First-principles data

spin-polarized r2SCAN+rVV10 on geometries relaxed without spin run on a shorted capacitor of polar (Pca21) Hf0.5Zr0.5O2 (001) between O-ended RuO2(100) electrodes, 8 cation planes thick, ordered alloy, rutile RuO2 strained to fit the film, abrupt single-domain model, polarization counted from cubic fluorite, with 1/2 N added for each outermost cation at its top interface, polarized toward the top interface (remark: the same calculation in HSE06 missed its lab check; sensitive to spin) finished: electron Schottky barrier height with polarization pointing away from the interface = 3.76 eV, n-type SBH (polarization into the interface) = 3.30 eV, hole Schottky barrier height with polarization pointing away from the interface = 0.91 eV, p-type SBH (polarization into the interface) = 1.37 eV
ωB97M-V/C-PCM//B3LYP-D4 run on hydrolytic cleavage of the silicon–germanium bond of the SiGe model compound Si(GeH3)2(OH)-GeH3 facilitated by aqueous H3PO4, 3 further explicit waters, etchant at 1 mol/L, direct path with no adduct (remark: this method missed its lab check; ωB97M-V's barriers for Ge and SiGe are far above those from measured etch rates) finished: largest free energy barrier at 25 °C measured from the reactants or any preceding minimum = 104.2 kJ mol⁻¹, log₁₀(k_TST/s⁻¹) per bond (25 °C, [etchant] = 1 M) = -5.5